Within Boltzmann equation in PET-MAD, on a structure that the potential relaxed and DFT didn't, PbCu$_{2}$O$_{2}$ (space group C2/c, No. 15) (temperature: 300) is found to have a mean lattice thermal conductivity at 300 K by the Boltzmann equation in a learned potential of 3.08 W/(m K), a lattice thermal conductivity in its best direction at 300 K by the Boltzmann equation in a learned potential of 3.62 W/(m K), a lattice thermal conductivity in its worst direction at 300 K by the Boltzmann equation in a learned potential of 2.67 W/(m K), a ratio of the best direction's lattice thermal conductivity to the worst's at 300 K by the Boltzmann equation in a learned potential of 1.35, a mean lattice thermal conductivity with one isotope of each element at 300 K by the Boltzmann equation in a learned potential of 3.10 W/(m K) and a mean width of the phonons, as a share of their frequency, at 300 K by the Boltzmann equation in a learned potential of 2.17 %.

Within r2SCAN+rVV10, without spin-orbit coupling, averaged at 300 K, over all directions, ScAsSe$_{2}$S (space group P6$_{3}$/m, No. 176) is found to have a mean hole mass of 0.56 mₑ.

The (211) surface of Sr$_{4}$Ga$_{10}$Sn$_{13}$ (space group I$\bar{4}$3m, No. 217) was studied in r2SCAN, where its surface energy equals 0.60 J/m².

FeCo$_{4}$Ir (space group P4/mmm, No. 123) was studied in r2SCAN, where its mean linear thermal expansion at 300 K in the full quasi-harmonic approximation by r2SCAN equals 7.8 10⁻⁶/K, its share of the positive part of the expansion at 300 K that modes with a negative Grüneisen parameter cancel, by r2SCAN equals 0.00 % and its thermal stress on silicon for each kelvin (from the expansion by r2SCAN) equals 1.94 MPa/K.

Ba$_{7}$Bi$_{6}$InO$_{21}$ (space group R$\bar{3}$, No. 148) was studied in r2SCAN, where its volume equals 16.2 Å³ per atom.

Within r2SCAN, Ta$_{2}$WOs (space group Fm$\bar{3}$m, No. 225) is found to have a density of 18.76 g/cm³, an energy above competing phases of -38 meV/atom, a cohesive energy of 8.31 eV/atom and a states at Fermi level of 0.23 per eV per atom.

The (101) surface of HgIn2Te4 (space group P-42c) was studied in r2SCAN+rVV10, where its surface energy equals 0.43 J/m².

Within linear response in r2SCAN, Al$_{2}$B$_{5}$ (space group C2/m, No. 12) is found to have an electron-phonon coupling λ of 0.40.

BaHg$_{5}$ (space group P6/mmm, No. 191) was studied in PBEsol, where its energy of formation equals -0.36 eV per atom.

Within r2SCAN, Tl8Al6Si6O24ClF (space group P23) is found to have a net moment of 0.00 μB per atom.

WP$_{6}$F$_{18}$ (space group R$\bar{3}$, No. 148) was studied in HSE06, where its calculated band gap equals 5.48 eV.

The (201) surface of Rb$_{2}$Sn$_{2}$O$_{3}$ (space group I2$_{1}$3, No. 199) was studied in r2SCAN, where its surface energy equals 0.51 J/m².

Within HSE06, CuAu-ordered GaAs$_{0.5}$P$_{0.5}$ (space group P$\bar{4}$m2, No. 115) is found to have a lattice thermal conductivity in its best direction at 300 K by the Boltzmann equation in HSE06 of 48.52 W/(m K).

Within r2SCAN+rVV10, LiGa$_{6}$Si (space group Cmc2$_{1}$, No. 36) is found to have an energy of formation of -0.10 eV per atom.

Within r2SCAN+U, Fe$_{3}$OF$_{5}$ (space group Cmmm, No. 65) is found to have a largest atomic moment of 3.92 μB, a magnetisation of 0.11 T and a lead of parallel spins over the best other order of -80 meV per magnetic atom.

Within r2SCAN, the (001) surface of Zr2OsPtSb2 (space group P-4m2) (remark: may be polar) is found to have a surface energy of 1.74 J/m².

Within r2SCAN+U, HfVO$_{3}$ (space group Pnma, No. 62) (remark: without scattering by spins) is found to have a lattice thermal conductivity along a at 300 K by the Boltzmann equation in r2SCAN+U of 7.32 W/(m K), a lattice thermal conductivity along b at 300 K by the Boltzmann equation in r2SCAN+U of 2.74 W/(m K), a lattice thermal conductivity along c at 300 K by the Boltzmann equation in r2SCAN+U of 5.80 W/(m K), a lattice thermal conductivity in its best direction at 300 K by the Boltzmann equation in r2SCAN+U of 7.32 W/(m K) and a mean lattice thermal conductivity with one isotope of each element at 300 K by the Boltzmann equation in r2SCAN+U of 5.32 W/(m K).

Lu$_{4}$HfO$_{8}$ (space group Cmcm, No. 63) was studied in r2SCAN, where its shear modulus equals 49 GPa and its Young's modulus equals 131 GPa.

Ti3Mo (space group Immm) was studied in r2SCAN, from the Fermi surface, where its mean plasma frequency equals 4.29 eV.

MnGa2GeN4 (space group Pmn21) was studied in HSE06, where its volume equals 11.7 Å³ per atom.

Ti$_{2}$CN (space group R$\bar{3}$m, No. 166) (spin-orbit: if heavy) was studied in phonons alone in r2SCAN, at 300 K, where its phonon-limited resistivity at 300 K equals 12.98 μΩ cm and its mean free path of electrons at 300 K in r2SCAN, with any correction for spin-orbit coupling equals 7.0 nm.

Ba$_{2}$C$_{6}$N (space group P$\bar{3}$m1, No. 164) was studied in r2SCAN, for the best-conducting or the mean polarisation, where its photon energy at which transitions between bands give an ε2 of 1 for the best-conducting or the mean polarisation equals 0.97 eV.

vulcanite CuTe (space group Pmmn, No. 59) was studied in rev-vdW-DF2, where its net moment equals 0.00 μB per atom.

Within r2SCAN, the (101) surface of MnFeNi$_{2}$B$_{4}$ (space group Pm, No. 6) is found to have a surface energy of 2.22 J/m².

MgBe$_{2}$Se$_{3}$ (space group Cc, No. 9) (temperature: 300, grain: 20) was studied in Boltzmann equation in r2SCAN+rVV10, where its mean lattice thermal conductivity at 300 K by the Boltzmann equation in r2SCAN equals 19.35 W/(m K), its lattice thermal conductivity in its worst direction at 300 K by the Boltzmann equation in r2SCAN equals 18.93 W/(m K), its ratio of the best direction's lattice thermal conductivity to the worst's at 300 K by the Boltzmann equation in r2SCAN equals 1.05, its mean width of the phonons, as a share of their frequency, at 300 K by the Boltzmann equation in r2SCAN equals 0.57 %, its share of the lattice thermal conductivity that is tunnelling between modes at 300 K by the Boltzmann equation in r2SCAN equals 0.97 % and its mean lattice thermal conductivity in r2SCAN with dispersion forces at 300 K in grains of 20 nm equals 4.2 W/(m K).

ZrTe$_{2}$Se (space group P2$_{1}$/m, No. 11) was studied in r2SCAN+D4 (remark: only rough, in a semimetal), where its ratio of the second-greatest to the greatest of the three principal plasma energies equals 0.69.

Within r2SCAN+U, KCu$_{3}$O$_{4}$ (space group P4/mmm, No. 123) is found to have a shear modulus of 32 GPa and a Young's modulus of 81 GPa.

VOF (space group Pnma, No. 62) was studied in r2SCAN+U, where its volume equals 12.0 Å³ per atom.

beta-BiKP2Se6 was studied in G0W0 from r2SCAN (with r2SCAN's spin-orbit coupling added), where its calculated least direct gap by G0W0 with spin-orbit coupling equals 2.35 eV and its calculated excess of the least direct gap over the band gap by G0W0 with spin-orbit coupling equals 0.08 eV.

ZrNbO$_{3}$N (space group P2$_{1}$/c, No. 14) was studied in HSE06, where its electronic permittivity equals 6.26, its lowest optical vibration at Γ equals 106 cm⁻¹ and its highest vibration at Γ, with the longitudinal shift equals 827 cm⁻¹.

Ti$_{4}$C$_{3}$ (space group Cmmm, No. 65) was studied in r2SCAN, where its energy of formation equals -0.89 eV per atom.

Within Boltzmann equation in the hybrid HSE06, CdInPS (space group R3m, No. 160) (temperature: 300) is found to have a mean lattice thermal conductivity in HSE06 at 300 K of 20.1 W/(m K), a lattice thermal conductivity in its worst direction at 300 K by the Boltzmann equation in HSE06 of 19.76 W/(m K), a ratio of the best direction's lattice thermal conductivity to the worst's at 300 K by the Boltzmann equation in HSE06 of 1.03, a mean width of the phonons, as a share of their frequency, at 300 K by the Boltzmann equation in HSE06 of 0.60 % and a share of the lattice thermal conductivity that is tunnelling between modes at 300 K by the Boltzmann equation in HSE06 of 0.25 %.